O interstitial near the amorphous HfO2/amorphous InGaZn4O7 interface, 0.5 Å into the amorphous InGaZn4O7 from interface 1, bonded to 1 Ga + 1 In + 2 Zn at charge 0, bonded to 1 Ga + 1 In + 2 Zn at charge -2 by HISS (remark: one site in one model; shallow levels aren't counted; includes a wider rearrangement of the stack; the defect moves or rebonds away from this site) → preferred charge state for a Fermi level at the valence band top of amorphous InGaZn4O7 0.00 e, stable charge q with the Fermi energy at the amorphous InGaZn4O7 conduction-band edge -2 e